Simulation summary

AgCu2SbTe4 (space group I-4) by hybrid DFT (HSE06) => net spin moment 0.0 μB/atom
wurtzite-stannite Cu2MnSiS4 by PBEsol+U, on the structure from r²SCAN, of the electrons alone, at long wavelengths => optical birefringence 0.099, refractive index 2.720
ordered BeTe0.5S0.5 (space group I-42d) by hybrid DFT (HSE06) => enthalpy of formation -0.8 eV/atom
ZnNi3B4O10 (space group P1) by r²SCAN+U, with HSE06's ε∞ => ω_max(Γ) with LO–TO splitting 1557 cm⁻¹